Task: estimate the SCAN+rVV10 result for a neutral vacant Al site (Va(Al)) (site 3 of 5) in GaAl5N4P2 (No. 8) (24-atom host supercell, chemical potentials taken from the elemental phases) (remark: doubtful: it includes the strain energy of another functional's geometry).
Answer: formation energy 4.87 eV

Task: estimate the r2SCAN+SOC result for a neutral Ca-on-Sn antisite (Ca(Sn)) in Ca3Sn (No. 194) (24-atom cell, Sn-rich growth conditions).
Answer: formation energy 4.90 eV